Computed values

[HSE06+D3] MgGa2SnO6 (P-3m1): calculated smallest valence-to-conduction band gap at the same k-point = 2.132 eV, median optical transition energy = 11.74 eV
[DFT-LDA] Mo₂Ni (No. 140), lattice fixed to that of Nb₂Ni: electronic DOS in a window of about ±0.2 eV centered on the Fermi energy = 1.158 states/eV per atom
[MS-B86bl] Hg₂Cd₂S₂TeSe (No. 123): calculated VBM–CBM gap = 0.00 eV
[PET-OMat-S (machine-learned potential)] Y₂MnZn₄Ga₃ (No. 115): heat of formation = -0.35 eV/atom